Calculated properties

- intermetallic HfIr (P4/mmm, No. 123): r2SCAN net magnetic moment μ 0.00 μ_B/atom
- calcium magnesium copper arsenide (CaMgCu2As2) (P-3m1, No. 164): r2SCAN V/N 18.1 Å^3/atom
- lead hexafluorosilicate (PbSiF6) (Fm-3m, No. 225): r2SCAN E_f -3.10 eV/atom
- strontium chromium tantalum oxide (Sr2CrTaO6) (Fm-3m, No. 225): r2SCAN net magnetic moment μ 0.00 μ_B/atom